First-principles data

| crystal | system | theory | remark | result |
|---|---|---|---|---|
| pristine (111) face of Cu₂O | ordered monolayer of the phosphonic acid C6H6F9O3P (R-PO(OH)2 → RPO3H* + H*, R = 1H,1H,2H,2H-perfluorohexyl, H* on a surface anion) | BEEF-vdW on rev-vdW-DF2 geometries | not checked against measurements; a non-stoichiometric surface may be more stable; a small difference, which magnifies errors; at one density or more, includes a rearrangement of the surface; at one density or more, a proton has passed between the heads, so the equation gives their average form | ΔE_rxn per additional molecule for a coverage change from 2.15 to 3.23 nm⁻² (exothermic if negative) -2.8 eV |
| adsorbate-free W(110) surface | ordered monolayer of the sulfonic acid C12H26O3S (R-SO3H → RSO3* + ½ H2, R = dodecyl) | r2SCAN+rVV10 on rev-vdW-DF2 geometries | not checked against measurements; a small difference, which magnifies errors | ΔE_rxn per additional molecule for a coverage change from 3.54 to 4.04 nm⁻² (exothermic if negative) -4.2 eV; ΔE_rxn per additional molecule for a coverage change from 4.04 to 4.72 nm⁻² (exothermic if negative) -4.3 eV |
| Mo(110) (clean surface) | inhibitor layer of pyridine (bound by pyridine → C5H4N* + ½ H2), 1.54 nm² surface unit cell | r2SCAN+rVV10 | this method missed its lab check on layers' densities and losses | differential adsorption reaction energy per molecule, 0 → 0.7 molecules/nm² (negative = exothermic) -2.46 eV; differential adsorption reaction energy per molecule, 0.7 → 1.3 molecules/nm² (negative = exothermic) -2.07 eV; differential adsorption reaction energy per molecule, 1.3 → 2 molecules/nm² (negative = exothermic) -1.74 eV; differential adsorption reaction energy per molecule, 2 → 2.6 molecules/nm² (negative = exothermic) -2.04 eV; differential adsorption reaction energy per molecule, 2.6 → 3.3 molecules/nm² (negative = exothermic) -2.33 eV; differential adsorption reaction energy per molecule, 3.3 → 3.9 molecules/nm² (negative = exothermic) -1.79 eV |
| bare Ru(0001) | inhibitor layer of 1-hexyne (bound by BuCCH → C6H9* + ½ H2), 1.57 nm² cell | RPBE//r2SCAN+rVV10 | r2SCAN+rVV10 missed its lab check on layers' densities and losses | differential adsorption reaction energy per molecule, 0 → 0.6 molecules/nm² (negative = exothermic) -1.51 eV; differential adsorption reaction energy per molecule, 0.6 → 1.3 molecules/nm² (negative = exothermic) -1.29 eV; differential adsorption reaction energy per molecule, 1.3 → 1.9 molecules/nm² (negative = exothermic) -1.21 eV; differential adsorption reaction energy per molecule, 1.9 → 2.5 molecules/nm² (negative = exothermic) -1.16 eV; differential adsorption reaction energy per molecule, 2.5 → 3.8 molecules/nm² (negative = exothermic) -1.08 eV; differential adsorption reaction energy per molecule, 3.8 → 4.4 molecules/nm² (negative = exothermic) -1.44 eV |
| bare m-HfO₂(-111) surface | ordered monolayer of the thiol C7H8S (R-SH → RS* + H*, R = benzyl, H* on a surface anion) | optB88-vdW on rev-vdW-DF2 geometries | not checked against measurements; a small difference, which magnifies errors; at one density or more, protons moved, so the layer isn't quite the equation's product | ΔE_rxn per additional molecule for a coverage change from 2.29 to 4.58 nm⁻² (exothermic if negative) -1.3 eV |
| bare anatase TiO2(101) | ordered monolayer of the carboxylic acid C12H24O2 (R-COOH → RCOO* + H*, R = undecyl, H* on a surface anion) | r2SCAN+rVV10 on rev-vdW-DF2 geometries | not checked against measurements; a small difference, which magnifies errors | ΔE_rxn per additional molecule for a coverage change from 2.58 to 3.45 nm⁻² (exothermic if negative) -2.2 eV; ΔE_rxn per additional molecule for a coverage change from 3.45 to 5.17 nm⁻² (exothermic if negative) -2.2 eV |
| a-Si₃N₄ with 4.3 NH₂/nm² and 4.3 NH/nm² | inhibitor layer of CF3COOH (bound by CF3COOH + NH2* → C2O2F3* + NH3), 1.16 nm² surface unit cell | rev-vdW-DF2//r2SCAN+rVV10 | r2SCAN+rVV10 missed its lab check on layers' densities and losses; one patch of a glass that a learned potential made; the slab has a lower form | differential adsorption reaction energy per molecule, 0 → 0.9 molecules/nm² (negative = exothermic) -0.90 eV; differential adsorption reaction energy per molecule, 0.9 → 1.7 molecules/nm² (negative = exothermic) -0.59 eV; differential adsorption reaction energy per molecule, 1.7 → 2.6 molecules/nm² (negative = exothermic) -0.51 eV; differential adsorption reaction energy per molecule, 2.6 → 3.4 molecules/nm² (negative = exothermic) -0.26 eV; differential adsorption reaction energy per molecule, 3.4 → 4.3 molecules/nm² (negative = exothermic) -0.05 eV |
| hydroxylated α-Al2O3(0001), with 15.3 bridging OH per nm² | ordered monolayer of the aminosilane C16H21NSi (O-H* + R-SiMe2(NMe2) → O-SiMe2R* + HNMe2, R = biphenyl-4-yl) | BEEF-vdW on rev-vdW-DF2 geometries | not checked against measurements; a small difference, which magnifies errors; at one density or more, includes a rearrangement of the surface | ΔE_rxn per additional molecule for a coverage change from 2.56 to 3.41 nm⁻² (exothermic if negative) 0.8 eV |
| bare C54-TiSi2(001) | inhibitor layer of (dimethylamino)trimethylsilane (bound by SiMe3(NMe2) → SiC3H9* + C2H6N*), 1.57 nm² cell | r2SCAN+rVV10 | this method missed its lab check on layers' densities and losses; its electronic state is in doubt; the slab has a lower form | differential adsorption reaction energy per molecule, 1.3 → 1.9 molecules/nm² (negative = exothermic) -0.41 eV |
| bare WC(0001), ending in W | inhibitor layer of aniline (bound by aniline → C6H6N* + ½ H2), 0.88 nm² cell | rev-vdW-DF2//r2SCAN+rVV10 | r2SCAN+rVV10 missed its lab check on layers' densities and losses; another form of the layer is likelier | differential adsorption reaction energy per molecule, 0 → 1.1 molecules/nm² (negative = exothermic) -2.15 eV; differential adsorption reaction energy per molecule, 1.1 → 2.3 molecules/nm² (negative = exothermic) -1.65 eV; differential adsorption reaction energy per molecule, 2.3 → 3.4 molecules/nm² (negative = exothermic) -0.43 eV; differential adsorption reaction energy per molecule, 3.4 → 4.6 molecules/nm² (negative = exothermic) 0.76 eV |
| SiOCH model surface of methylated a-SiO₂ (2.8 Si-CH₃/nm², 1.4 OH/nm²) | inhibitor layer of butyltrihydroxysilane (bound by Si(nBu)(OH)3 → SiC4H11O3* + H*, opening a bond of the surface), 1.45 nm² surface unit cell | rev-vdW-DF2//r2SCAN+rVV10 | r2SCAN+rVV10 missed its lab check on layers' densities and losses; one patch of a glass that a learned potential made; the slab may have a lower form | differential adsorption reaction energy per molecule, 0 → 0.7 molecules/nm² (negative = exothermic) -1.54 eV; differential adsorption reaction energy per molecule, 0.7 → 1.4 molecules/nm² (negative = exothermic) -1.71 eV; differential adsorption reaction energy per molecule, 1.4 → 2.1 molecules/nm² (negative = exothermic) -1.59 eV; differential adsorption reaction energy per molecule, 2.1 → 2.8 molecules/nm² (negative = exothermic) -1.35 eV |
| bare Cu(111) | ordered monolayer of the phosphonic acid C8H19O3P (R-PO(OH)2 → RPO3* + H2, R = octyl) | r2SCAN+rVV10 on rev-vdW-DF2 geometries | not checked against measurements; a small difference, which magnifies errors; at one density or more, includes a rearrangement of the surface | ΔE_rxn per additional molecule for a coverage change from 4.55 to 5.21 nm⁻² (exothermic if negative) -0.5 eV |
| a-MoO₃ surface (4.1 OH nm⁻²) representing the native oxide of molybdenum | inhibitor layer of trimethoxy(propyl)silane (bound by Si(nPr)(OMe)3 → SiC5H13O2* + CH3O*), 1.46 nm² surface unit cell | rev-vdW-DF2//r2SCAN+rVV10 | r2SCAN+rVV10 missed its lab check on layers' densities and losses; one patch of a glass that a learned potential made; the reference surface relaxed to a lower form | differential adsorption reaction energy per molecule, 0 → 0.7 molecules/nm² (negative = exothermic) -0.92 eV |
| adsorbate-free Co(0001) surface | ordered monolayer of the carboxylic acid C5H10O2 (R-COOH → RCOO* + ½ H2, R = butyl) | optB88-vdW on rev-vdW-DF2 geometries | not checked against measurements; a small difference, which magnifies errors | ΔE_rxn per additional molecule for a coverage change from 3.81 to 4.76 nm⁻² (exothermic if negative) -1.7 eV; ΔE_rxn per additional molecule for a coverage change from 4.76 to 5.44 nm⁻² (exothermic if negative) -1.0 eV |
| pristine (100) face of TiN | ordered monolayer of the amine C8H19N (R-NH2 → RNH2*, R = octyl) | optB88-vdW on rev-vdW-DF2 geometries | not checked against measurements; a small difference, which magnifies errors | ΔE_rxn per additional molecule for a coverage change from 3.20 to 3.74 nm⁻² (exothermic if negative) -1.4 eV; ΔE_rxn per additional molecule for a coverage change from 3.74 to 4.48 nm⁻² (exothermic if negative) -1.6 eV |
| hydrogen-terminated silicon (111) surface with a single hydrogen atom on every outermost silicon atom | ordered monolayer of the alkene C13H26 (Si-H* + R-CH=CH2 → Si-CH2CH2R*, R = undecyl) | rev-vdW-DF2 | not checked against measurements; a small difference, which magnifies errors | ΔE_rxn per additional molecule for a coverage change from 3.13 to 3.91 nm⁻² (exothermic if negative) -2.4 eV; ΔE_rxn per additional molecule for a coverage change from 3.91 to 5.21 nm⁻² (exothermic if negative) 0.2 eV |